Simulation summary

| compound | symmetry | theory | calculated band gap [eV] |
|---|---|---|---|
| Ge2SnSiO8 | Immm, No. 71 | HSE06@PBE | 3.78 |